Within MS-B86bl, a (001)-oriented surface of Nb2Si6Ta (C222) (13.1 Å thick layer) is found to have a work function Φ of 3.94 eV. Within GGA-PBEsol, a (001)-oriented surface of Pd3Ta (Pmmn) (4.8 Å thick layer) is found to have a work function Φ of 5.05 eV. Within GGA-PBEsol, a (100)-oriented surface of Cu2P (P4/nmm) (10.9 Å thick layer) is found to have a work function Φ of 5.01 eV. A (100) film of SrPd2Sb2 (about 14 Å thick, with Cu for the outermost Pd) was studied in HISS, where its work function Φ equals 4.15 eV.